Na6U2Mo4O21 (P-1) by r²SCAN shifted to the HSE06 gap + SOC -> n(0) 1.93, electronic dielectric constant 3.72, real refractive index (589 nm) 1.98, birefringence Δn at long wavelengths 0.052, Δn(589 nm) 0.068, Abbe number 26
NiMn2Ti3P6O24 (R3, rhombohedral) by r²SCAN+U shifted to the HSE06 gap -> n(0) 1.82, electronic dielectric constant 3.29, real refractive index (589 nm) 1.86, birefringence Δn at long wavelengths 0.027, Δn(589 nm) 0.028, Abbe number 23